r²SCAN gives Co3NiIn12 (space group Amm2) (at 6 GPa) a mean atomic volume of 19.3 A^3/atom.
r²SCAN predicts that ZrTi2GeO8 (space group Cm, No. 8) (under an applied pressure of 5 GPa) has a mean atomic volume of 11.7 A^3/atom.
HSE06 gives Sr4ZnCdO6 (space group C2/m) (at 6 GPa) a mean atomic volume of 14.8 A^3/atom.
HSE06 predicts that NaLaNiCuAs2 (space group P-6m2, No. 187) (ε_biax = +1.6% in the (0001) plane) has a D(E) averaged from about 0.4 eV below to about 0.4 eV above E_F of 0.329 states/eV per atom, an E(ε) − E(0) of 6.108 meV/atom and a mean biaxial stress (tension positive) of 2.909 GPa.
PBEsol predicts that ordered Ga0.5Al0.5N (space group Cm, No. 8) (+1.5% (100) biaxial strain, out-of-plane dimension fixed) has a directional harmonic mean hole mass ⟨1/m_h*⟩⁻¹ of 0.525 m₀, an E(ε) − E(0) of 7.145 meV/atom and a mean biaxial stress (tension positive) of 6.908 GPa.
r²SCAN gives K2PbCd2Te4 (space group C2/m) (+2% uniaxial strain along [100]) an E(ε) − E(0) of 1.522 meV/atom and a uniaxial tensile stress (negative in compression) of 0.735 GPa.
PBEsol predicts that UAl3 (space group Pm-3m) (+1.5% uniaxial strain along [001]) (remark: not the ground state) has a lowest q = 0 optical phonon frequency ν_opt (minus sign if imaginary) of 178.4 cm^-1.
DD-RSH-CAM predicts that Na9PTe3 (space group Pm-3m, No. 221) has a calculated E_g of 1.80 eV.
r2SCAN+D3(BJ)-ATM gives Na3VTe4 (space group I-43m) an electron effective mass of 0.40 m₀.
r²SCAN predicts that Ge2C3 (space group C2/m, No. 12) (in the Si2C3 lattice) has a directional harmonic mean hole mass ⟨1/m_h*⟩⁻¹ of 0.284 m₀ and a median ħω of optical transitions of 6.354 eV.
PBEsol+DMFT predicts that MnNbSe3 (space group P21/m) has a largest local d moment surviving at long times in the paramagnet of 3.740 μB and a largest instantaneous d-electron local moment of 3.883 μB.
HSE06+D3(BJ) gives C10H8N2S (space group P-1, No. 2) (under an applied pressure of 4.5 GPa) an electron effective mass of 2.31 m₀.